Crystal	System	Theory	Remark	Thermochemical reaction threshold ΔE(0 K) [eV]
gas-phase dissociative electron attachment e⁻ + SnMeEt → SnMe⁻ + C2H5	-	CCSD(T)//ωB97X-D3(BJ)	not checked against measurements	1.27
the gas-phase dissociative electron attachment e⁻ + POCl2 → PCl2 + O⁻	-	B2GP-PLYP-D3(BJ)//ωB97X-D3(BJ)	not checked against measurements	3.41
Si(OH)3 + Cl⁻ channel of DEA to gaseous SiCl(OH)3	-	ωB97M-V//ωB97X-D3(BJ)	not checked against measurements	1.57
gas-phase dissociative electron attachment e⁻ + Hacac → CH3CCHC(O)CH3⁻ + OH	parent molecule: acetylacetone (enol)	CCSD(T)//ωB97X-D3(BJ)	not checked against measurements	3.61
F-loss channel forming MoH2F3⁻ in DEA to gaseous MoH2F4	-	ωB97M-V//ωB97X-D3(BJ)	not checked against measurements	1.34
SOF + O⁻ channel of DEA to gaseous SO2F	-	ωB97M-V//ωB97X-D3(BJ)	not checked against measurements	2.12
gas-phase dissociative ionization e⁻ + Ru(EtCp)Et(CO) → Ru(EtCp)(CO)⁺ + C2H5 + 2 e⁻	-	r²SCAN-D4//ωB97X-D3(BJ)	not checked against measurements	9.20
gas-phase dissociative electron attachment e⁻ + MeNHNH2 → N2H3 + CH3⁻	parent molecule: methylhydrazine	CCSD(T)//ωB97X-D3(BJ)	not checked against measurements	2.70
the gas-phase dissociative ionization e⁻ + Si(NMe2)(OH) → Si(OH) + NMe2⁺ + 2 e⁻	-	ωB97M-V//ωB97X-D3(BJ)	not checked against measurements; a ground state's spin is unsure; the ion is taken intact, though it has a lower isomer	12.86
the gas-phase ion-pair formation e⁻ + YH2(OH) → YH2⁺ + OH⁻ + e⁻	-	PBE0-D3(BJ)//ωB97X-D3(BJ)	not checked against measurements	10.07
gas-phase dissociative electron attachment e⁻ + ZnCl(OiPr) → ZnCl⁻ + OiPr	-	PBE0-D3(BJ)//ωB97X-D3(BJ)	not checked against measurements	1.35
gas-phase dissociative electron attachment e⁻ + GeEtCl2 → GeCl2⁻ + C2H5	-	r²SCAN-D4//ωB97X-D3(BJ)	not checked against measurements	-0.40
the gas-phase dissociative electron attachment e⁻ + AsCl2(NEtMe) → AsCl(NEtMe)⁻ + Cl	-	ωB97M-V//ωB97X-D3(BJ)	not checked against measurements	1.89
gas-phase EI fragmentation pathway TiOI + e⁻ → TiO + I⁺ + 2e⁻	-	ωB97M-V//ωB97X-D3(BJ)	not checked against measurements; includes a large, rough spin-orbit shift	13.62
the gas-phase dissociative ionization e⁻ + GaMeCl → GaMe + Cl⁺ + 2 e⁻	-	CCSD(T)//ωB97X-D3(BJ)	not checked against measurements	15.75
Cl-loss channel forming Zr(NH2)⁻ in DEA to gaseous ZrCl(NH2)	-	r²SCAN-D4//ωB97X-D3(BJ)	not checked against measurements; a ground state's spin is unsure	4.83
the gas-phase dissociative ionization e⁻ + ZnEt(NEtMe) → Zn(NEtMe)⁺ + C2H5 + 2 e⁻	-	PBE0-D3(BJ)//ωB97X-D3(BJ)	not checked against measurements	9.92
the gas-phase ion-pair formation e⁻ + Ni(OH)(acac) → Ni(acac)⁺ + OH⁻ + e⁻	acac: acetylacetonato	r²SCAN-D4//ωB97X-D3(BJ)	not checked against measurements	9.18
the gas-phase dissociative ionization e⁻ + SiCl3(dmp) → SiCl3⁺ + dmp + 2 e⁻	dmp: 3-dimethylaminopropyl	B2GP-PLYP-D3(BJ)//ωB97X-D3(BJ)	not checked against measurements	11.74
gas-phase dissociative electron attachment e⁻ + SiF4(py) → SiF3(py)⁻ (as loosely held pieces) + F	py: pyridine	ωB97M-V//ωB97X-D3(BJ)	not checked against measurements	4.46
the gas-phase ion-pair formation e⁻ + SnMe(SiH3) → SnMe⁺ + SiH3⁻ + e⁻	-	PBE0-D3(BJ)//ωB97X-D3(BJ)	not checked against measurements	7.63
gas-phase ion-pair formation e⁻ + AlMe2(NEtMe) → AlMe2⁻ + NEtMe⁺ (rearranged) + e⁻	-	r²SCAN-D4//ωB97X-D3(BJ)	not checked against measurements	8.39
Cl-loss channel forming SiF⁻ in DEA to gaseous SiFCl	-	CCSD(T)//ωB97X-D3(BJ)	not checked against measurements	3.79
gas-phase dissociative electron attachment e⁻ + SiCpH2 → SiH2⁻ + Cp	-	ωB97M-V//ωB97X-D3(BJ)	not checked against measurements	0.92
gas-phase dissociative ionization e⁻ + InCl(NMe2)2 → InCl(NMe2)⁺ (as loosely held pieces) + NMe2 + 2 e⁻	-	B2GP-PLYP-D3(BJ)//ωB97X-D3(BJ)	not checked against measurements	7.48
gas-phase dissociative ionization e⁻ + GaCl(OMe) → GaCl⁺ + OCH3 + 2 e⁻	-	B2GP-PLYP-D3(BJ)//ωB97X-D3(BJ)	not checked against measurements	11.37
gas-phase dissociative electron attachment e⁻ + NiF(dmap) → Ni(dmap) + F⁻	dmap: 1-dimethylamino-2-propoxo	B2GP-PLYP-D3(BJ)//ωB97X-D3(BJ)	not checked against measurements; spin-contaminated; an electronic state is unsure	2.58
gas-phase EI fragmentation pathway PI3 + e⁻ → PI2 + I⁺ + 2e⁻	-	r²SCAN-D4//ωB97X-D3(BJ)	not checked against measurements	12.18
gas-phase DEA pathway from InF(OH) to the fragment anion OH⁻ and its neutral counterpart InF	-	ωB97M-V//ωB97X-D3(BJ)	not checked against measurements	-0.22
gas-phase ion-pair formation e⁻ + AlCpCl → AlCp⁺ + Cl⁻ + e⁻	-	ωB97M-V//ωB97X-D3(BJ)	not checked against measurements	6.76
gas-phase dissociative ionization e⁻ + BH3(SMe2) → BH2(SMe2)⁺ + H + 2 e⁻	-	ωB97M-V//ωB97X-D3(BJ)	not checked against measurements	9.84
the gas-phase dissociative electron attachment e⁻ + SeBr4 → SeBr3⁻ + Br	-	CCSD(T)//ωB97X-D3(BJ)	not checked against measurements	-2.77